Simulation summary

Task: estimate the PBEsol on HSE06 geometries result for an interstitial scandium atom (Sc_i) in diamond cubic Si in No. 227 (charge 0, spin 3/2, about Td symmetry, nucleus: Si with 4 Si at 2.32 to 2.35 Å, 4.82 Å from the atom with the most spin, mean of 4 alike) (remark: the ground state is unsure; sensitive to the k-mesh; the isotropic part lacks core polarization).
Answer: isotropic ²⁹Si hyperfine coupling a -5.98 MHz and axial ²⁹Si hyperfine coupling b (A∥ = a + 2b) 0.05 MHz